Calculated properties

| formula | space group | system | method | remark | result |
|---|---|---|---|---|---|
| oxygen vacancy (V_O) in a-InGaZnO4 | - | mean over 6 sites with 1 In + 1 Ga + 2 Zn around the O site, Fermi level at the conduction band minimum, against ½O2 | hybrid DFT (HSE06) | a learned potential made the glass; not checked against measurements; some of its traps are shallow in r2SCAN, and may ionise in a larger cell | formation energy (charge 0) 3.73 eV |
| (101)-oriented α-cristobalite SiO2 whose surface, originally holding 4.9 F/nm², has lost 0.6 O/nm² and gained 2 F for every O lost | - | periodic surface cell, 1.63 nm² in area | r²SCAN+rVV10 | - | mean Bader charge before the modification (surface Si bonded to 1 F of the added atoms) 3.37 e; mean Bader charge after the modification (surface Si bonded to 1 F of the added atoms) 3.38 e; mean length of the intact back bonds to O before the modification (surface Si bonded to 1 F of the added atoms) 1.612 Å; mean length of the intact back bonds to O after the modification (surface Si bonded to 1 F of the added atoms) 1.604 Å |
| isolated system of one neutral selenium atom and one neutral barium atom | - | lowest-lying state found, measured from the free-atom dissociation limit | scalar-relativistic Hartree-Fock | not checked against measurements | interaction energy (0.7 Å apart) 933.1 eV; interaction energy (0.8 Å apart) 567.9 eV; interaction energy (0.9 Å apart) 359.3 eV; interaction energy (1 Å apart) 238.1 eV; interaction energy (1.1 Å apart) 162.8 eV; interaction energy (1.2 Å apart) 112.8 eV |
| AlN(10-10), with one F on each top Al and one H on each top N, after adsorbing 1.1 HF per nm² | - | periodic surface cell, 0.93 nm² in area | r²SCAN+rVV10 | - | highest occupied level of the slab's upper half (relative to vacuum) -8.56 eV; lowest unoccupied level of the slab's upper half (relative to vacuum) -3.30 eV |
| gaseous CF3OCF=CF2 | - | name: perfluoro(methyl vinyl ether) | ωB97X-D3(BJ) | - | zero-point energy 1.074 eV |
| Ru(0001) surface with a 1/4 ML p(2×2) oxygen adlayer in hcp hollow sites | - | Cl atom (bonded to 3 Ru of the surface; one of 2 alike) of reacted Cl2 (split into 2 × Cl (on Ru)), adsorbed at a surface density of 0.99 × 10¹⁴ per cm² | r²SCAN ΔSCF on r²SCAN+rVV10 geometries | not checked against measurements; other products may be lower | core-level Cl 2p3/2 binding-energy shift (relative to Cl bonded to Cl in gaseous Cl2, after adding the adsorbate-free surface's work function) -4.21 eV; initial-state part of the Cl 2p3/2 shift (relative to Cl bonded to Cl in gaseous Cl2, after adding the adsorbate-free surface's work function) -0.29 eV; final-state (screening) part of the Cl 2p3/2 shift (relative to Cl bonded to Cl in gaseous Cl2, after adding the adsorbate-free surface's work function) -3.92 eV |
| Cr5B3 | I4/mcm | r2SCAN structure | DFT-PBEsol | - | product ρλ of resistivity and mean free path (constant mean free path, along a) 8.00 ×10⁻¹⁶ Ω m²; product ρλ of resistivity and mean free path (constant mean free path, along c) 6.89 ×10⁻¹⁶ Ω m²; product ρλ of resistivity and mean free path (constant mean free path, from the conductivity's mean over directions) 7.59 ×10⁻¹⁶ Ω m² |
| interstitial H in amorphous In-Ga-Zn-O with an In:Ga:Zn atomic ratio of 2:1:2 | - | averaged across samples | HSE06 + transition-state theory with r²SCAN prefactors | a learned potential made the glass; the activation energy is too high, to judge by measurements | activation energy of the defect's diffusivity (charge +1, 100 to 400 °C) 1.27 eV |
| gas-phase dissociation SiMeCl3 → SiCl3 + CH3 | - | - | r²SCAN-D4//ωB97X-D3(BJ) | not checked against measurements | bond dissociation energy at 0 K 3.67 eV |
| W(110) with 3.5 Cl/nm² on the terrace | - | etch step *WOCl2 + *Cl → WOCl3(g) (the W is an adatom, and takes Cl from the terrace), periodic surface cell, 1.13 nm² in area | r²SCAN+rVV10 | the open-shell product is less sure | zero-point correction to the reaction energy (to the separated products) -0.03 eV |
| gaseous [SiH2]2 | - | - | PBE0-D3(BJ) | - | dipole moment 0.00 D; HOMO energy -6.10 eV; theoretical HOMO-LUMO gap 4.04 eV; zero-point energy 81.3 kJ/mol; standard entropy at 298 K 270 J/(mol K); harmonic wavenumber of the strongest infrared band 888 cm-1 |
| amorphous MoO3 with 4.1 × 10¹⁴ OH/cm² (model of Mo native oxide) | - | tricarbonyl(trimethylenemethane)ruthenium adsorbed on a full inhibitor layer of (dimethylamino)trimethylsilane (bound by SiMe3(NMe2) + H* → SiC3H9* + C2H7N; 2.7 per nm²), 1.46 nm² of surface per supercell | optB88-vdW//r²SCAN+rVV10 | not checked against measurements; one patch of a glass that a learned potential made | molecular adsorption energy (negative if bound) -0.69 eV |